Simulation summary

Compound & Symmetry & Theory & Remark & Result \\
\hline
LaPdAu & P-62m & r²SCAN & - & elastic constant C11 130 GPa; elastic constant C12 79.5 GPa; elastic constant C13 77.2 GPa; elastic constant C33 106 GPa; elastic constant C44 31.1 GPa \\
YScHf2N4 & Imma & r²SCAN & - & formation energy per atom -2.02 eV/atom \\
Ca3SeO6 & P21/c & r²SCAN & - & electron band mass 1.10 m0 \\
Sr3Ce2ThN6 & C2/m & HSE06 & - & calculated Eg (direct) 2.03 eV; bandgap calculated with spin–orbit coupling (SOC) 1.85 eV; calculated smallest same-k valence-to-conduction gap with SOC 1.85 eV \\
C38H32O4Si4 & P-1 & r2SCAN+rVV10 & - & calculated Eg (direct) 3.05 eV \\
Ba2IrPtN & P4/mmm & r2SCAN+rVV10 & - & nitrogen 2p occupation number per atom 4.1; centre of gravity of the occupied N 2p states with respect to the Fermi energy -4.64 eV \\
zinc iodate & P21 & r²SCAN & - & hole effective mass along the b axis 2.9 m0; hole effective mass along a direction 7° from [10−1] 4.0 m0; hole effective mass along a direction 23° from [101] 8.6 m0 \\
Pd2Cu & I4/mmm & r²SCAN & - & Pd–Cu nearest-neighbor distance 2.62 angstrom \\
Ba2SrAl2As4 & C2/m & r2SCAN+rVV10 & - & formation energy per atom -1.16 eV/atom \\
Ti5V8 & R-3m & r²SCAN & elastically unstable & density 5.45 g/cm3 \\
BaAg2Br4 & I-42d & r2SCAN+rVV10 & - & principal EFG component Vzz at the Br site -11.9 ×10²¹ V/m²; η of the EFG at Br 0.91; abs(CQ) for Br 88.7 MHz; highest ν_NQR(Br) 50.1 MHz \\
LiBa2N & P42/nmc & r2SCAN+rVV10 & - & volume per atom 32.3 Å3/atom \\
Co3Ga & Immm & r²SCAN & - & reflectance (λ = 450 nm) 47 %; reflectance (λ = 550 nm) 53 %; reflectance (λ = 633 nm) 59 %; reflectance (λ = 650 nm) 60 % \\
Rb2CuAsCl6 & Fm-3m & r2SCAN+rVV10 & - & formation energy per atom -1.44 eV/atom \\
C13H19NO2 & Cc & r²SCAN & - & electronic band gap at the r2SCAN level without SOC 4.05 eV \\
NpC & R-3m & r²SCAN & - & interband contribution to ε2 at 0.5 eV 31; interband contribution to ε2 at 0.75 eV 23; interband contribution to ε2 at 1 eV 20; interband contribution to ε2 at 1.25 eV 17; interband contribution to ε2 at 1.5 eV 14; interband contribution to ε2 at 2 eV 17 \\